Ti2Pd2Sn (Cmcm), 119Sn Mössbauer spectrum by r²SCAN → δ_IS (Sn, rel. to CaSnO3 or SnO2) 1.58 mm/s, Sn quadrupole splitting 0.75 mm/s, principal component of the electric field gradient at the tin site -8.37 ×10²¹ V/m², electric field gradient asymmetry η at the tin nucleus 0.69
C10H9BrRu (P21/m, No. 11) by r2SCAN+rVV10 → Br quadrupolar coupling magnitude 568 MHz, frequency of the uppermost Br NQR line 284 MHz
Cr3Na3S8Sn (R-3m, No. 166) by r²SCAN → principal component of the electric field gradient at the sodium site -0.38 ×10²¹ V/m², electric field gradient asymmetry η at the sodium nucleus 1, Na quadrupolar coupling magnitude 0.953 MHz, frequency of the uppermost Na NQR line 0.550 MHz, principal component of the electric field gradient at the chromium site 0.53 ×10²¹ V/m², electric field gradient asymmetry η at the chromium nucleus 0.38
CuPu2Se4Tl (Cmcm, No. 63) by r2SCAN+rVV10 → number of electrons in occupied 6s states per Tl atom 1.9, centroid of the occupied Tl 6s PDOS (E_VBM = 0) -4.91 eV, number of electrons in occupied 6p states per Tl atom 0.9, number of electrons in occupied 3d states per Cu atom 9.7, centroid of the occupied Cu 3d PDOS (E_VBM = 0) -2.33 eV, number of electrons in occupied 6d states per Pu atom 2.1
C11H9N5O (P21, No. 4) by r2SCAN+rVV10 → E_f -0.06 eV per atom
VCo7 (Fm-3m) by r²SCAN → μ_V -1.41 μB
LaY3Mg2 (P4/mmm) by r²SCAN → μ_La 0.07 μB
Au3Ca2Ge2 (C2/m, No. 12) by r²SCAN → number of electrons in occupied 5d states per Au atom 9.7, barycentre of the filled part of the Au 5d band referenced to the Fermi energy -4.91 eV, number of electrons in occupied 4s states per Ge atom 1.7, barycentre of the filled part of the Ge 4s band referenced to the Fermi energy -8.54 eV, number of electrons in occupied 4p states per Ge atom 3.5, barycentre of the filled part of the Ge 4p band referenced to the Fermi energy -2.95 eV
LiNi6Si6 (P6/mmm) by r²SCAN → real part ε_1 of the complex permittivity for 633 nm light -1.5, dielectric loss factor ε″ at 633 nm wavelength 15
HfMg2Pd8 (C2/m, No. 12) by r²SCAN → volume 15.6 Å³ per atom
Li4Ge3SiO10 (P1) by r²SCAN → electron DOS effective mass 0.57 m_0, CB effective density of states at 300 K 1.1e+19 cm^-3, energy separation to the next conduction band 1.98 eV, effective mass of holes 10 m_0, effective hole mass for density of states calculations 10 m_0, effective density of states for holes at T = 300 K 8e+20 cm^-3
La2OPt2Sc2 (I4/mmm, No. 139) by r²SCAN → compression modulus 101 GPa